## ordered In0.5Ga0.5Se0.5Te0.5 in R3m, ultrathin sheet, thickness 1 layer
PBE+D3(BJ) results
remark: doubtful
EA: 4.4 eV

## (100) Cd2ZnSSe2 surface in I-4m2, 4.2 Å thick
HSE06@PBE results
EA: 3.5 eV

## (100) PbCd2S3 surface in Imm2, 4.2 Å thick
HSE06@PBE results
EA: 2.8 eV

## SnCrTe3, ultrathin sheet
PBE+U results
EA: 4.4 eV

## Al5As4Sb in I-4m2, (100) surface, 4.1 Å film
DFT-HSE06 results
EA: 3.5 eV

## GeBr2, ultrathin sheet
DFT-PBEsol results
EA: 4.2 eV

## GaBAsSb in R3m, (11-20) surface, 3.8 Å film
PBE+D3 results
EA: 3.9 eV

## YInN2 in I41/amd, (001) surface, 4.6 Å film
DFT-HSE06 results
remark: doubtful: the step to a band edge, which was taken from another method's bands, may not hold here
EA: 3.7 eV

## AlN in F-43m, (110) surface, 4.7 Å film
PBE+D3(BJ) results
EA: 3.6 eV
observed: AlN (phase not stated): electron affinity 1.9 eV (clean surface, approximate)

## ScBiSb2Te6, neutral V_Te defect (site 4 of 6) in a sheet, 20 atoms/cell
DFT-PBEsol results
remark: doubtful
EA: 4.6 eV

## (001) CaMoO4 surface in I41/a, 13.8 Å thick
HSE06@PBE results
EA: 3.3 eV

## Al6Se5S, ultrathin sheet
DFT-PBE results
EA: 3.9 eV

## rhombohedral Bi in R-3m, (11-20) surface, 6.8 Å film
DFT-PBEsol results
EA: 4.3 eV

## (110) Li2SiO3 surface in Cmc21, 14.0 Å thick
DFT-PBEsol results
EA: 1.5 eV

## (100) ordered Ge0.8Si0.2 surface in C2/m, 17.1 Å film with H-terminated surfaces
HSEsol results
remark: doubtful: the cell's symmetry or starting geometry may have kept it from a lower structure
EA: 3.5 eV

## (11-20) ordered Cd0.5Zn0.5S surface in R3m, 6.0 Å thick
WC results
EA: 3.8 eV